Computed values

CsRu(SO4)2 in C2/m, No. 12 | r2SCAN | number of electrons in occupied 5p states per Cs atom: 6.0 | Cs 5p-band center vs. VBM (occupied states): -7.50 eV | number of electrons in occupied 4d states per Ru atom: 6.2 | Ru 4d-band center vs. VBM (occupied states): -2.30 eV | number of electrons in occupied 3p states per S atom: 1.2 | S 3p-band center vs. VBM (occupied states): -8.25 eV
Rb2ReF7 in C2/c, No. 15 | r2SCAN | largest magnetic moment from the spin density integrated over an atomic sphere: 0.98 μB
Ru2FeGa in P4/mmm, No. 123, 99Ru Mössbauer spectrum | r2SCAN | Ru Mössbauer isomer shift with respect to ruthenium metal: -0.38 mm/s
Co3Ir in Cmmm, No. 65 | r2SCAN | average atomic basin volume of cobalt from Bader analysis: 10.6 Å3 | average atomic basin volume of iridium from Bader analysis: 16.4 Å3
SrIrIO6 in P312, No. 149 | r2SCAN shifted to the HSE06 gap | long-wavelength refractive index: 2.29 | clamped-ion dielectric permittivity ε(∞): 5.23 | 589 nm refractive index: 2.66 | long-wavelength birefringence: 0.515 | birefringence Δn at 589 nm: 0.961 | lowest photon energy with direct absorption coefficient α_dir ≥ 1 μm⁻¹: 2.58 eV
Ba4Au2In in Cmmm, No. 65 | r2SCAN | L* value: 71 | CIE 1976 a* coordinate: 5 | b* value: 7 | colour coordinate C* (CIELAB): 9
Mg3CrAu12 in P4/mmm, No. 123 | r2SCAN | ⟨q_Bader⟩(Mg): 1.65 e | ⟨q_Bader⟩(Cr): 0.99 e | ⟨q_Bader⟩(Au): -0.49 e
CsMn2P2 in I4/mmm, No. 139 | r2SCAN | net spin moment: 0.0 Bohr magnetons per atom
Ca8RhPd2 in Cm | r2SCAN | average atomic basin volume of calcium from Bader analysis: 20.9 Å3 | average atomic basin volume of rhodium from Bader analysis: 55.5 Å3 | average atomic basin volume of palladium from Bader analysis: 56.8 Å3
YAuO3 in P21/m | r2SCAN | enthalpy of formation: -2.1 eV/atom
La3AgAl2 in P4/mmm, No. 123 | r2SCAN | average atomic basin volume of lanthanum from Bader analysis: 25.4 Å3 | average atomic basin volume of silver from Bader analysis: 29.5 Å3 | average atomic basin volume of aluminum from Bader analysis: 30.1 Å3
PdZn3 in I4/mmm | r2SCAN | interband imaginary permittivity ε″ at 3 eV: 12 | interband imaginary permittivity ε″ at 5 eV: 6.5